Calculations on Ti diffusion along the Σ11 (113)[1-10] symmetric tilt grain boundary in fcc Rh with PBEsol (remark: the same calculation in r2SCAN missed its lab check) yield an activation energy for migration of the Ti–vacancy pair on Rh sites along [1-10] of 0.97 eV and an activation energy for migration of the Ti–vacancy pair on Rh sites along [33-2] of 1.96 eV.